Task: estimate the r²SCAN result for Bi1 Ir1 Zr1 (space group F4̄3m).
Answer: V/N 22.3 Å3/atom

Q: What does HISS give for Cu2BeSnSe4 (space group I-4)?
A: The computed HISS band gap is 1.61 eV and the offset of the lowest direct gap above the band gap calculated with HISS is 0.00 eV.

Task: estimate the HSE06 result for Al1 Be1 H5 (space group P2₁).
Answer: computed bandgap 4.78 eV

Q: What does r²SCAN+rVV10 give for Cs3 O6 Pr1 Sb2 (space group P3̄m1)?
A: The formation energy is -2.15 eV per atom.